{"compound": "potassium pentavanadate", "space_group": "P-1", "method": "r2SCAN+rVV10", "Debye sound velocity [km s⁻¹]": 2.16, "longitudinal sound velocity along the fastest direction [km s⁻¹]": 4.65, "minimum sound velocity over all directions [km s⁻¹]": 1.49, "acoustic impedance Z (polycrystal) [MRayl]": 12.6, "Cahill–Watson–Pohl κ_L,min at T = 300 K [W/mK]": 0.70}
{"compound": "Ba3Ni2O6", "space_group": "R-3c", "method": "r2SCAN+U", "Debye sound velocity [km s⁻¹]": 3.13, "longitudinal sound velocity along the fastest direction [km s⁻¹]": 5.99, "minimum sound velocity over all directions [km s⁻¹]": 2.45, "acoustic impedance Z (polycrystal) [MRayl]": 34.7, "Cahill–Watson–Pohl κ_L,min at T = 300 K [W/mK]": 0.91}
{"compound": "MgZn4S5", "space_group": "I-4", "method": "r2SCAN+rVV10", "Debye sound velocity [km s⁻¹]": 3.20, "longitudinal sound velocity along the fastest direction [km s⁻¹]": 6.04, "minimum sound velocity over all directions [km s⁻¹]": 2.22, "acoustic impedance Z (polycrystal) [MRayl]": 20.9, "Cahill–Watson–Pohl κ_L,min at T = 300 K [W/mK]": 0.78}
{"compound": "Zn2SiS2", "space_group": "R3m", "method": "r2SCAN", "Debye sound velocity [km s⁻¹]": 3.65, "longitudinal sound velocity along the fastest direction [km s⁻¹]": 6.51, "minimum sound velocity over all directions [km s⁻¹]": 2.65, "acoustic impedance Z (polycrystal) [MRayl]": 22.5, "Cahill–Watson–Pohl κ_L,min at T = 300 K [W/mK]": 0.85}
{"compound": "MgBeTe2", "space_group": "I-42d", "method": "r2SCAN+rVV10", "Debye sound velocity [km s⁻¹]": 2.53, "longitudinal sound velocity along the fastest direction [km s⁻¹]": 4.51, "minimum sound velocity over all directions [km s⁻¹]": 1.79, "acoustic impedance Z (polycrystal) [MRayl]": 18.5, "Cahill–Watson–Pohl κ_L,min at T = 300 K [W/mK]": 0.51}
{"compound": "BaCd2Sb2", "space_group": "Pnma", "method": "r2SCAN", "Debye sound velocity [km s⁻¹]": 1.87, "longitudinal sound velocity along the fastest direction [km s⁻¹]": 3.55, "minimum sound velocity over all directions [km s⁻¹]": 1.55, "acoustic impedance Z (polycrystal) [MRayl]": 19.6, "Cahill–Watson–Pohl κ_L,min at T = 300 K [W/mK]": 0.35}
{"compound": "PbBi6O12", "space_group": "P-1", "method": "r2SCAN", "Debye sound velocity [km s⁻¹]": 2.09, "longitudinal sound velocity along the fastest direction [km s⁻¹]": 3.94, "minimum sound velocity over all directions [km s⁻¹]": 1.50, "acoustic impedance Z (polycrystal) [MRayl]": 32.9, "Cahill–Watson–Pohl κ_L,min at T = 300 K [W/mK]": 0.62}
{"compound": "MgTe2", "space_group": "Pnnm", "method": "r2SCAN", "Debye sound velocity [km s⁻¹]": 2.16, "longitudinal sound velocity along the fastest direction [km s⁻¹]": 4.23, "minimum sound velocity over all directions [km s⁻¹]": 1.55, "acoustic impedance Z (polycrystal) [MRayl]": 18.4, "Cahill–Watson–Pohl κ_L,min at T = 300 K [W/mK]": 0.42}
{"compound": "CsFe4Te4", "space_group": "Cmmm", "method": "r2SCAN", "remark": "metallic, and in good metals electrons carry most of the heat", "Debye sound velocity [km s⁻¹]": 1.59, "longitudinal sound velocity along the fastest direction [km s⁻¹]": 3.06, "minimum sound velocity over all directions [km s⁻¹]": 0.99, "acoustic impedance Z (polycrystal) [MRayl]": 12.8, "Cahill–Watson–Pohl κ_L,min at T = 300 K [W/mK]": 0.30}
{"compound": "K4Cu3O2(BO3)", "space_group": "P2_1/m", "method": "r2SCAN+U", "Debye sound velocity [km s⁻¹]": 2.24, "longitudinal sound velocity along the fastest direction [km s⁻¹]": 4.74, "minimum sound velocity over all directions [km s⁻¹]": 1.62, "acoustic impedance Z (polycrystal) [MRayl]": 12.4, "Cahill–Watson–Pohl κ_L,min at T = 300 K [W/mK]": 0.61}